Simulation summary

At the r²SCAN level, CaScIr (P4/nmm) shows a 450 nm reflectance of 41 %, a 550 nm reflectance of 34 %, a 633 nm reflectance of 58 % and a 650 nm reflectance of 59 %.
According to r²SCAN, Mg3In4Ga (C2/m) has a 450 nm reflectance of 85 %, a 550 nm reflectance of 82 %, a 633 nm reflectance of 81 % and a 650 nm reflectance of 81 %.